DFT results

According to r²SCAN+rVV10, the etch step (*Ge)(*GeH)2GeH → the surface without it + GeH2(g) (GeH2 leaving, with its neighbour's H) on (110) surface of germanium with every outermost atom terminated by a single hydrogen atom (lateral cell size: 1.36 nm²) (remark: the saddle covers only part of the step) has a zero-point energy correction to the activation energy of -0.08 eV.

At the B3LYP-D4/C-PCM level, the aqueous cleavage of the Si-H bond of Si(OSiH3)(SiH3)2-H (a cluster model of silicon's native oxide) by water (helped by H3PO4) (3 further explicit waters, etchant at 1 mol/L, associative path) (remark: this method missed its lab check) shows a Gibbs free energy rise ΔG (25 °C, between the two barrier-defining points of ωB97M-V) of 111.8 kJ/mol.